Simulation summary

formula, symmetry, theory, remark, result
cubic LiMgPtBi intermetallic, #216, MACE-MPA-0 (machine-learned potential), -, lowest optical phonon at the zone centre (negative if imaginary) 70.83 cm⁻¹
Mg2GdCu, I4/mmm, HSE12s, -, calculated band gap 0.0 eV
cubic RuAg intermetallic, #221, MS2, -, volume 15 Å³/atom
tetragonal WP (tungsten phosphide), #109, HSE06 hybrid DFT, doubtful: it includes the strain energy of another functional's geometry, energy relative to the Pnma structure 13.95 meV/atom